r2SCAN+rVV10 predicts that a gain peak (mostly the Ge-H stretch of GeH bonded to three Si) in the infrared difference spectrum (after less before, reacting groups only, field normal to the surface, 20 cm-1 line width) of the step H* + H* → H2(g) (with one atom from each of two neighbouring top atoms that aren't dimerised (SiH-H and GeH-H); each site atom also has an outer H) on Si(001)-(2×1) surface covered with adsorbed hydrogen (A$_{cell}$ = 2.4 nm²) (remark: the product may have lower forms) has a harmonic wavenumber of 2069 cm-1.
RPBE at r2SCAN's lattice predicts that the nitrogen-carbon pair (N$_{O}$–C$_{Si}$) in low quartz (silica) (charge 0, C1 symmetry, local vibrational mode: the 2nd highest of 4, mainly a stretch of O-C, in a phonon gap) (remark: its lab check passed, but had no case like this) has a harmonic wavenumber of 919 cm-1.
HSE06 at r2SCAN's lattice gives the oxygen-hafnium pair (O$_{i}$–Hf$_{Zr}$) in monoclinic zirconia [P2$_1$/c] (charge +2, C1 symmetry, local vibrational mode: the only one) (remark: its lab check passed, but had no case like this; may lie within the host's longitudinal optical band) a harmonic wavenumber of 954 cm-1.
RPBE at r2SCAN's lattice predicts that the sodium-boron pair (Na$_{Mg}$–B$_{Mg}$) in B1 magnesium oxide (charge 0, Cs symmetry, local vibrational mode: the highest of 4) (remark: its lab check passed, but had no case like this) has a harmonic wavenumber of 1163 cm-1.
RPBE at r2SCAN's lattice predicts that the hydrogen-nitrogen pair (H$_{i}$–N$_{As}$) in zinc-blende gallium arsenide (charge +1, C3v symmetry, local vibrational mode: the 3rd highest of 4, 2-fold degenerate) has a harmonic wavenumber (64-site cell, one k-point) of 426 cm-1.
ωB97X-D3(BJ) predicts that gaseous P(SH)⁺ (doublet, cation of: (sulfanyl)phosphorus) has a harmonic wavenumber (mode 1 of 3 in ascending order) of 683 cm-1, a harmonic wavenumber (mode 2 of 3 in ascending order) of 777 cm-1 and a harmonic wavenumber (mode 3 of 3 in ascending order) of 2604 cm-1.
HSE06 at r2SCAN's lattice predicts that the oxygen-nitrogen pair (O$_{P}$–N$_{P}$) in zinc-blende indium phosphide [F$\bar{4}$3m] (charge 0, Cs symmetry, local vibrational mode: the 3rd highest of 6, mainly a stretch of In-N) has a harmonic wavenumber (64-site cell, one k-point) of 413 cm-1.
GGA-PBEsol predicts that the band of the skeletal bend at Mo bonded to five C and O (mixed with the skeletal bend at O bonded to C and Hf; skeletal bend at C bonded to Mo and O; the 3rd highest in wavenumber of 3 such; one mode per cell) at the reacting site after the step Mo(CO)6 → Mo(CO)5* + CO on hydroxylated monoclinic HfO$_2$($\bar{1}$11) with terminal and bridging OH densities of 2.3 and 2.3 nm⁻² respectively (A$_{cell}$ = 1.3 nm²) (remark: such values missed their lab check in r2SCAN+rVV10; the product may have lower forms) has a harmonic wavenumber of 541 cm-1.
r2SCAN+rVV10 gives the band of the bend of NH bonded to two Si (the 2nd highest in wavenumber of 4 such; one mode per cell) at the reacting site before the step N-HfCl3* + NH3 → N-HfCl2(NH2)* + HCl (earlier: HfCl4 binds at N-H and loses Cl as HCl) on β-Si3N4(0001) with 6.0 NH2 and 6.0 NH per nm² (1.5 nm² cell) (remark: such values missed their lab check in r2SCAN+rVV10) a harmonic wavenumber of 1170 cm-1 and a harmonic wavenumber with D in place of H of 1013 cm-1.
PBEsol at r2SCAN's lattice predicts that interstitial C next to interstitial N in 4H-SiC [P63mc] (4H polytype, charge +1, Cs symmetry, local vibrational mode: the highest of 5) has a harmonic wavenumber of 1602 cm-1.
HSE06 at r2SCAN's lattice gives the hydrogen-aluminum pair (H$_{i}$–Al$_{Si}$) in hafnon (hafnium silicate) (charge 0, C1 symmetry, local vibrational mode: the highest of 4, mainly a stretch of O-H) (remark: rough, as the stretch pulls hard on its neighbours) a harmonic wavenumber of 3459 cm-1.
r²SCAN predicts that C on O's site next to Ta on Hf's site in HfZrO4 [Pc] (polar orthorhombic phase, Hf and Zr in alternate (001) planes, charge -1, at a 4-fold site of O, C1 symmetry, local vibrational mode: the only one, mainly a stretch of Ta-C) (remark: its lab check passed, but had no case like this) has a harmonic wavenumber of 923 cm-1 and a harmonic wavenumber (¹³C in place of ¹²C at the defect's C) of 892 cm-1.